methylated a-SiO₂ (SiOCH model) with 2.8 Si-CH₃ and 1.4 OH per nm², reaction OctSH → C8H17S* + H* (by S-H scission, opening one of the surface's Si-O bonds; OctSH = 1-octanethiol), slab cell with a surface area of 2.90 nm² / optB88-vdW//r²SCAN+rVV10 (remark: r2SCAN+rVV10 missed its lab check on barriers; one patch of a glass that a learned potential made; the slab may have a lower form) / transition-state energy relative to the adsorbed state 1.49 eV / TS energy relative to separated reactants 0.35 eV
clean Si(001)-(2×1) terraces separated by rebonded SB steps, reaction Ge2H6(g) → Ge2H5* + H* (dissociative adsorption) at two neighbouring rebonded atoms at a step's foot (bare Si and bare Si), lateral cell area of 4.73 nm² / rev-vdW-DF2//r²SCAN+rVV10 (remark: r2SCAN+rVV10 missed its lab check on barriers; other bonds change too; the steps were kept buckled, though a level form with spins is lower in some methods) / forward reaction barrier from the adsorbed state 0.15 eV